crystal	system	functional	remark	lg(r_net / s⁻¹) per site, competing pathways excluded, T = 150 °C	lg(r_net / s⁻¹) per site, competing pathways excluded, T = 250 °C	lg(r_net / s⁻¹) per site, competing pathways excluded, T = 350 °C	lg(r_net / s⁻¹) per site, competing pathways excluded, T = 450 °C
OH-terminated amorphous HfO2 (6.7 OH nm⁻²)	reaction C7H8N* + H* → toluidine at a full inhibitor layer of p-toluidine (bound by toluidine + OH* → C7H8N* + H2O; 4.2 per nm²), slab cell with a surface area of 1.19 nm²	transition-state theory on HSE06-D3(BJ)//r2SCAN+rVV10	r2SCAN+rVV10 missed its lab check on layers' densities and losses; one patch of a glass that a learned potential made	1.9	5.2	7.3	8.7